Calculated properties

Compound	Space group	System	Theory	Remark	Result
a-InGaZnO (In:Ga:Zn = 2:3:1)	-	O atom (bonded to 2 In and 2 Ga at 1.94 to 2.33 Å), pristine, quenched model 4	r2SCAN with semicore states	such values missed their lab check; a learned potential made the glass	quadrupole coupling C_Q of ¹⁷O 2.27 MHz
hexagonal vanadium aluminum carbide	P6$_3$/mmc	interstitial nitrogen (N$_\text{i}$) diffusion, rate-limiting saddle for three-dimensional diffusion, N bonded to 6 V, with host C atoms pushed off their ideal sites	DFT-r2SCAN	-	vibrational energy ħω of N in the fixed host (lowest of three modes) 68 meV; vibrational energy ħω of N in the fixed host (middle of three modes) 74 meV; vibrational energy ħω of N in the fixed host (highest of three modes) 82 meV
Ru	Fm-3m	under a constant hydrostatic tension of 2 GPa, in tension along [111], other stresses relaxed, stress and strain counted from the hydrostatic state	DFT-r2SCAN	past the first instability in r2SCAN	transverse strain (perpendicular to the load and to [1-10], at 5% tensile strain) -0.8 %; transverse strain (perpendicular to the load and to [1-10], at 7.5% tensile strain) -1.1 %; transverse strain (perpendicular to the load and to [1-10], at 10% tensile strain) -1.4 %; transverse strain (perpendicular to the load and to [1-10], at 12.5% tensile strain) -1.7 %; transverse strain (perpendicular to the load and to [1-10], at 15% tensile strain) -2.0 %; transverse strain (perpendicular to the load and to [1-10], at 17.5% tensile strain) -2.3 %
w-aluminum nitride	-	chromium substitutional on aluminum, charge 0, spin 3/2, about Cs symmetry, nucleus: Al with 4 N at 1.89 to 1.90 Å, 3.11 Å from the atom with the most spin, mean of 2 alike	DFT-HSE06	-	quadrupole coupling eQVzz/h of ²⁷Al 2.03 MHz; field-gradient asymmetry η 0.12; net spin on the atom (in its Voronoi cell) 0.007 electrons; net s spin on the atom (in its PAW sphere) 0.002 electrons; net p spin on the atom (in its PAW sphere) 0.003 electrons; net d spin on the atom (in its PAW sphere) 0.001 electrons
a-InGaZnO (In:Ga:Zn = 1:4:1)	-	Ga atom (bonded to 4 O; 3.65 Å from the defect) at an O vacancy (charge 0; the missing O was bonded to 1 In, 1 Ga and 2 Zn; nearest metals Zn at 1.7 Å, In at 1.7 Å, Zn at 1.8 Å, Ga at 2.4 Å and Ga at 3.6 Å)	DFT-r2SCAN	such values missed their lab check; a learned potential made the glass	quadrupole coupling C_Q of ⁷¹Ga 24.0 MHz; field-gradient asymmetry η 0.58
a-InGaO (In:Ga = 1:2)	-	O atom (bonded to 3 Ga; 3.68 Å from the defect) at interstitial H (charge -1; as a hydroxyl; nearest metals Ga at 2.5 Å, In at 2.7 Å, Ga at 2.8 Å, Ga at 3.0 Å and In at 3.1 Å)	HSE06 on r2SCAN geometries	such values missed their lab check; a learned potential made the glass; metals trap two of the electrons, and in HSE06 such forms are almost never as stable as charge +1	quadrupole coupling C_Q of ¹⁷O 6.18 MHz
clean monoclinic HfO$_2$(-111) substrate after CH$_3$ adsorption	-	molecular adsorption, coverage 0.76 nm⁻²	r2SCAN+rVV10	-	shortest bond from adsorbate C to surface Hf 2.75 Å; largest change in C-H bond length on adsorption 0.006 Å
hexagonal AlTi$_2$N	P6$_3$/mmc	(0001)-oriented surface, MAX-phase structure, 27.2 Å slab, relaxed in the 1×1 cell, cut between atomic planes 2.24 Å apart, with Ti outermost on one side and Al on the other, on the side cut with Ti outermost, for the Ti atom 2.31 Å below the outermost atom	DFT-r2SCAN	r2SCAN probably overstates the clean faces' magnetism	outward displacement from the bulk site 0.00 Å; lateral displacement from the bulk site 0.00 Å; Bader charge 1.32 e; shortest Ti-N distance 2.073 Å; atomic magnetic moment 0.07 μB
a-InGaZnO (In:Ga:Zn = 2:1:3)	-	O atom (bonded to 1 In, 1 Ga and 2 Zn; 3.07 Å from the defect) at an O vacancy (charge +2; the missing O was bonded to 2 In and 1 Zn; nearest metals In at 2.3 Å, In at 2.5 Å, Zn at 2.8 Å, Ga at 2.9 Å and Ga at 3.0 Å)	HSE06 on r2SCAN geometries	such values missed their lab check; a learned potential made the glass	quadrupole coupling C_Q of ¹⁷O 3.50 MHz
aqueous In(OH)$_2$(H$_2$O)-AsH$_2$ + HF reaction (In–As cleavage, InAs cluster model)	-	2 added explicit waters, c(etchant) = 1 mol/L, via initial addition of the new group to the metal	r2SCAN-D4/SMD//B3LYP-D4	this method missed its lab check; includes the metal's uptake of water; the metal may hold too few waters	Gibbs energy of the reactant complex relative to the separated reactants (25 °C) -25.6 kJ/mol; Gibbs energy of the first transition state relative to the separated reactants (In-F forms, 25 °C) -6.9 kJ/mol; Gibbs energy of the first intermediate relative to the separated reactants (with the bond whole and a new group other than water on the metal, 25 °C) -41.7 kJ/mol; Gibbs energy of the second transition state relative to the separated reactants (2 H transfers, 25 °C) 49.4 kJ/mol; Gibbs energy of the second intermediate relative to the separated reactants (with the bond whole and a new group other than water on the metal, 25 °C) 12.3 kJ/mol; Gibbs energy of the third transition state relative to the separated reactants (In-As breaks, 25 °C) 21.5 kJ/mol
the reaction PF* → F* + P* on Ni/Si-terminated NiSi(010) (axes b < a < c)	-	-	harmonic transition-state theory on RPBE//rev-vdW-DF2	-	log10 of the forward rate constant in s⁻¹ (200 °C) 4.4; log10 of the forward rate constant in s⁻¹ (300 °C) 5.9; log10 of the forward rate constant in s⁻¹ (400 °C) 6.9; log10 of the backward rate constant in s⁻¹ (300 °C, per site at unit coverages) -5.1
bare Pd(111) surface	-	surface Pd atom (bonded to 9 Pd, and to C of the adsorbate; 0.1 Å above the adsorbate-free surface's top heavy atom; one of 2 alike) beside intact adsorbed aniline, coverage 0.95 × 10¹⁴ cm⁻²	r2SCAN on r2SCAN+rVV10 geometries	-	Bader charge of Pd (ground state) 0.05 e; Bader charge of Pd (with the core hole, counting its charge) 0.23 e
diamond-cubic germanium	-	pair made of the vacancy and substitutional indium, at the measured lattice, charge 0, spin 1/2, about C2h symmetry, nucleus: In with 6 Ge at 2.87 to 2.90 Å, part of the defect, 2.87 Å from the atom with the most spin	DFT-HSE06	probably depends on the cell's size; sensitive to the k-mesh; the isotropic part lacks core polarization	principal ¹¹⁵In hyperfine value (smallest in size) -204 MHz; principal ¹¹⁵In hyperfine value (middle in size) -207 MHz; principal ¹¹⁵In hyperfine value (largest in size) -222 MHz
reaction 8/3 Ni2Al3(s) + NiCp(NO)(g) → 1/3 Al2O3(s) + 19/3 NiAl(s) + AlN(s) + 15/4 C(s) + 5/4 CH4(g)	-	-	r2SCAN+rVV10//rev-vdW-DF2	this method missed its lab check, putting depositions too far uphill	electronic reaction energy -11.61 eV; reaction free energy with each gas at 1 bar (200 °C) -11.47 eV; reaction free energy with each gas at 1 bar (300 °C) -11.43 eV; reaction free energy with each gas at 1 bar (400 °C) -11.39 eV
first intermediate (INT1) of the F⁻-induced Si-Si bond cleavage in Si(SiH$_3$)(OH)$_2$-SiH$_3$ (silicon cluster model) in water	-	2 further explicit waters, etchant at 1 mol/L, associative path; at this point: adduct	ωB97M-V/SMD//B3LYP-D4	-	Si-Si Wiberg bond order (bond to the leaving group) 0.90; intrinsic atomic orbital charge on the central Si 1.16 e; intrinsic atomic orbital charge on the leaving Si 0.29 e; Si-F Wiberg bond order (new bond) 0.39
the second intermediate in the aqueous cleavage of the Si-O bond of Si(OSiH3)(OH)F-OSiH3 (a cluster model of SiO2) by HF2⁻ with NH4⁺	-	3 further explicit waters, etchant at 1 mol/L, its parts already together, associative path; at this point: adduct	ωB97M-V/SMD//B3LYP-D4	-	Si-O Wiberg bond order (bond to the leaving group) 0.41; intrinsic atomic orbital charge on the central Si 1.96 e; intrinsic atomic orbital charge on the leaving O -0.88 e
interstitial O near the β-Ga$_2$O$_3$(-201)/a-Al$_2$O$_3$ interface	-	0.7 Å into the β-Ga2O3 from interface 1, bonded to 1 Al + 1 Ga + 1 O at charge +1, bonded to 3 Al at charge -2	DFT-HSE06	one site in one model; a metastable level; the defect moves or rebonds away from this site; its depth differs with its charge; this method missed its lab check; includes rebonding	mass-weighted displacement ΔQ between the charge states (0/-1) 18.0 amu^½ Å
amorphous InGaZnO$_4$ with 6.9 OH/nm²	-	reaction O-H* + O-Zr(NEtMe)3* → (O)2Zr(NEtMe)2* + HNEtMe (later ligand exchange; following O-H* + Zr(NEtMe)4 → O-Zr(NEtMe)3* + HNEtMe; the grafted Zr is bonded to one O and one OH of the surface), in-plane supercell area 1.16 nm²	r2SCAN+rVV10	this method missed its lab check on barriers; a higher saddle may lie on the way; may be largely strain; one patch of a glass that a learned potential made; other bonds change too; the forward barrier counts from a state in which a bond has already changed; the saddle covers only a later part of the step; the saddle may be that of another motion	overall barrier (largest rise from any state to a later one, desorption included) 0.98 eV
amorphous indium gallium oxide (In:Ga = 1:1 in atomic ratio) with interstitial oxygen	-	at a site where it rests at charge 0 as a peroxide ion, with O bonded to Ga at 1.89 Å, In at 2.21 Å, and O bonded to In at 2.15 Å, Ga at 2.27 Å, In at 2.37 Å, Fermi level at the conduction band minimum, against ½O2	DFT-r2SCAN	a learned potential made the glass; not checked against measurements, and a related check on crystals missed; a single hole may be bound too weakly; one site in one model	formation energy (charge -1) 0.01 eV
amorphous In-Zn oxide (In:Zn = 2:1)	-	O atom (bonded to 3 In; 2.09 Å from the defect) at interstitial H (charge -1; as a hydroxyl; nearest metals In at 2.4 Å, In at 2.7 Å, In at 2.7 Å, In at 3.3 Å and In at 3.4 Å)	LAK on r2SCAN geometries	such values missed their lab check; a learned potential made the glass; it may ionize in a larger cell; metals trap two of the electrons, and in HSE06 such forms are almost never as stable as charge +1	quadrupole coupling C_Q of ¹⁷O 4.30 MHz
non-polar orthorhombic (Pbcn) HfO2 with Sr on 3.12% of the cation sites and Mo on 3.12% of the cation sites	-	stress-free, one quasi-random Hf30SrMoO64 cell	r2SCAN+rVV10	-	volume per cation site 36.41 Å³
bare bixbyite In2O3(111)	-	recoil ejection of O from the surface, kick along the outward normal to the O atom, which has 4 O-In bonds to the surface and lies 1.36 Å below the highest atom, 1.78 nm² cell at 0 K, one trajectory after a recoil of 7.58 eV	r2SCAN molecular dynamics	-	kinetic energy of the O along the normal (at 5.68 fs) 7.23 eV; kinetic energy of the O along the normal (at 11.63 fs) 6.12 eV; kinetic energy of the O along the normal (at 17.13 fs) 4.62 eV; kinetic energy of the O along the normal (at 25.12 fs) 2.68 eV; kinetic energy of the O along the normal (at 35.67 fs) 1.55 eV; kinetic energy of the O along the normal (at 48.65 fs) 1.00 eV
H in place of one Rh atom 1.8 Å below the Rh(100) surface	-	H sits at the side of the vacancy, whose formation is included	r2SCAN+rVV10 on rescaled rev-vdW-DF2 geometries	the same calculation in rev-vdW-DF2 missed its lab check on pure metals	substitution energy (H taken from gaseous ½ H2, Rh returned to solid Rh) 1.04 eV; segregation energy (from the like site 3.7 Å deep, negative if this site is favored) -0.79 eV
amorphous SiO$_2$ with 4.1 OH/nm²	-	band of the antisymmetric deformation of CH3 bonded to Si (4 modes per cell) at the reacting site after the step O-H* + SiMe3(NEt2) → O-SiMe2(NEt2)* + CH4, 1.5 nm² per periodic cell	DFT-PBEsol	such values missed their lab check in r2SCAN+rVV10; one small patch, and a learned potential made the glass; the product may have lower forms	harmonic wavenumber (intensity-weighted mean) 1377 cm-1
bare Ir(111)	-	surface Ir atom (bonded to H and 9 Ir; level with the adsorbate-free surface's top heavy atom; one of 3 alike) beside the adsorbed product of the step OMe* → H2C=O* + H* (earlier: OMe is adsorbed alone), coverage 0.98 per nm²	r2SCAN ΔSCF on r2SCAN+rVV10 geometries	the product may have lower forms	core-level Ir 4f7/2 binding energy (from the Fermi level, calibrated to one measured line) 60.35 eV; core-level Ir 4f7/2 binding-energy shift (relative to the substrate's own line) -0.46 eV; initial-state part of the Ir 4f7/2 shift (relative to the substrate's own line) -0.47 eV; final-state (screening) part of the Ir 4f7/2 shift (relative to the substrate's own line) 0.01 eV
AlAs (F-43m) with 6.25% of the Al atoms replaced by Be (1.4×10²¹ cm⁻³)	-	non-SOC calculation, ordered array of neutral impurities, host at its undoped r2SCAN lattice constants	DFT-r2SCAN	not checked against measurements	Fermi level below the valence band edge 0.224 eV; Fermi level below the conduction band edge 2.014 eV
the aqueous oxidation of the Si-Si bond of Si(OH)3-Si(SiH3)3 (a cluster model of silicon) by HO2⁻	-	3 further explicit waters, etchant at 1 mol/L, multistep oxidation	r2SCAN-D4/SMD//B3LYP-D4	this method missed its lab check	Gibbs energy barrier at 25 °C (largest rise from the reactants or any minimum reached first) 44.8 kJ/mol; log10 of the Eyring rate per bond in s⁻¹ (25 °C, 1 mol/L of etchant) 4.9
cubic diamond (carbon)	-	pair made of the vacancy and substitutional silicon, spin-polarized, total moment 2 μB at charge state 0 and 1 μB at charge state -1	DFT-HSE06	such values missed their lab check	relaxation energy (charge 0, from the geometry of charge -1) 0.09 eV; Huang Rhys factor (charge 0, from the geometry of charge -1) 1.7; effective phonon energy (charge 0, along the 0/-1 configuration coordinate) 52 meV; relaxation energy (charge -1, from the geometry of charge 0) 0.14 eV; Huang Rhys factor (charge -1, from the geometry of charge 0) 2.1; effective phonon energy (charge -1, along the 0/-1 configuration coordinate) 66 meV
Fe_Ti–V_O at the 180° (100) DW in t-PbTiO$_3$	-	SrTiO$_3$ epitaxial constraint on a and b, wall area per complex 65 Å², charge state +1, constituents at (0.5, 0.5, 0.5) and (0, 0.5, 0.5) in the nonpolar reference structure, wall forced to stay flat as it advances	r2SCAN+rVV10	not checked against measurements; uncorrected for its images' field, which can attract the wall	barrier for the wall to step through the defect (easier direction) 0.095 eV
interstitial Zn near the interface of amorphous HfO2 on amorphous In3GaZn2O8	-	7.0 Å into the amorphous In3GaZn2O8 from interface 2, bonded to 4 O at charge +2	TASK	one site in one model; shallow levels aren't counted	stable charge across the gap of amorphous In3GaZn2O8 2 e
gaseous [InBr3]2	-	name: indium tribromide dimer	binary-encounter-Bethe (BEB) theory on G0W0 levels//ωB97X-D3(BJ)	not checked against measurements	electron energy at the peak of the ionization cross section 65 eV
AlAs	F-43m	recoiling Al atom, bonded to 4 As, 144-atom cell at 0 K, kicked along [-1 0.15 0.55], 46° from pointing at a bonded neighbour, on a line that passes 1.1 Å from the As atom 4.6 Å ahead	r2SCAN molecular dynamics	not checked against measurements; from the kinematics of one head-on collision with a free atom	minimum H ion energy to give the threshold recoil (for any lasting damage) 205 eV; minimum He ion energy to give the threshold recoil (for any lasting damage) 63.1 eV; minimum B ion energy to give the threshold recoil (for any lasting damage) 34.8 eV; minimum F ion energy to give the threshold recoil (for any lasting damage) 29.3 eV; minimum Ar ion energy to give the threshold recoil (for any lasting damage) 29.5 eV; minimum As ion energy to give the threshold recoil (for any lasting damage) 36.5 eV